BLYP gives Cs₂SiH₆ (Fm3̄m, cubic) a ΔHf of -0.20 eV/atom.
DFT-LDA gives LaCoSn (P4/nmm) a calculated Eg of 0.00 eV.